4-monolayer-thick WS₂ film with AbA BcB CaC BcB stacking order, stacking notation starts at the bottom, capitals mark anions by DFT-LDA (remark: not checked against measurements) -> mean electrostatic potential at layer 2's atoms minus layer 1's (from the bottom) -66.7 mV, mean electrostatic potential at layer 3's atoms minus layer 2's (from the bottom) -77.7 mV, mean electrostatic potential at layer 4's atoms minus layer 3's (from the bottom) 65.5 mV
5-layer stack of WSe2 in AbA BcB CaC AbA BaB stacking, stacking notation starts at the bottom, capitals mark anions by rev-vdW-DF2 with spin-orbit coupling (remark: not checked against measurements) -> mean electrostatic potential at layer 2's atoms minus layer 1's (from the bottom) -42.3 mV, mean electrostatic potential at layer 3's atoms minus layer 2's (from the bottom) -52.9 mV, mean electrostatic potential at layer 4's atoms minus layer 3's (from the bottom) -52.4 mV, mean electrostatic potential at layer 5's atoms minus layer 4's (from the bottom) -10.7 mV
multilayer MoSe₂ with 5 layers in AbA–BcB–CaC–AbA–BcB registry, stacking notation starts at the bottom, capitals mark anions by rev-vdW-DF2 (remark: not checked against measurements) -> mean electrostatic potential at layer 2's atoms minus layer 1's (from the bottom) -43.3 mV, mean electrostatic potential at layer 3's atoms minus layer 2's (from the bottom) -54.6 mV, mean electrostatic potential at layer 4's atoms minus layer 3's (from the bottom) -54.8 mV, mean electrostatic potential at layer 5's atoms minus layer 4's (from the bottom) -63.3 mV
5-layer stack of MoS2 in AbA CaC BcB CbC BcB stacking, stacking notation starts at the bottom, capitals mark anions by rev-vdW-DF2 (remark: not checked against measurements) -> mean electrostatic potential at layer 2's atoms minus layer 1's (from the bottom) 71.3 mV, mean electrostatic potential at layer 3's atoms minus layer 2's (from the bottom) 61.7 mV, mean electrostatic potential at layer 4's atoms minus layer 3's (from the bottom) -0.4 mV, mean electrostatic potential at layer 5's atoms minus layer 4's (from the bottom) -8.7 mV
4-layer stack of BN in Ab Bc Ca Bc stacking, stacking notation starts at the bottom, capitals mark anions by HSE06 on r2SCAN+rVV10 geometries (remark: not checked against measurements) -> mean electrostatic potential at layer 2's atoms minus layer 1's (from the bottom) 133.8 mV, mean electrostatic potential at layer 3's atoms minus layer 2's (from the bottom) 113.1 mV, mean electrostatic potential at layer 4's atoms minus layer 3's (from the bottom) -129.6 mV
5-layer stack of InSe in AbbA BccB AbbA BccB AbbA stacking, stacking notation starts at the bottom, capitals mark anions by rev-vdW-DF2 with spin-orbit coupling (remark: not checked against measurements) -> mean electrostatic potential at layer 2's atoms minus layer 1's (from the bottom) 11.0 mV, mean electrostatic potential at layer 3's atoms minus layer 2's (from the bottom) 14.7 mV, mean electrostatic potential at layer 4's atoms minus layer 3's (from the bottom) -14.7 mV, mean electrostatic potential at layer 5's atoms minus layer 4's (from the bottom) -11.0 mV
stack of α-In2Se3 (fourfold side down), α-In2Se3 (fourfold side down) and α-In2Se3 (fourfold side up) (bottom to top) in AbBcA CaAbC BaCcB stacking, stacking notation starts at the bottom, capitals mark anions by rev-vdW-DF2 (remark: not checked against measurements; rough, as the gap is nearly or fully closed) -> mean electrostatic potential at layer 2's atoms minus layer 1's (from the bottom) -770.0 mV, mean electrostatic potential at layer 3's atoms minus layer 2's (from the bottom) 59.4 mV
5-layer stack of GaS in AbbA BccB CaaC AbbA BccB stacking, stacking notation starts at the bottom, capitals mark anions by optB86b-vdW (remark: not checked against measurements) -> mean electrostatic potential at layer 2's atoms minus layer 1's (from the bottom) -8.7 mV, mean electrostatic potential at layer 3's atoms minus layer 2's (from the bottom) -15.4 mV, mean electrostatic potential at layer 4's atoms minus layer 3's (from the bottom) -16.0 mV, mean electrostatic potential at layer 5's atoms minus layer 4's (from the bottom) -22.3 mV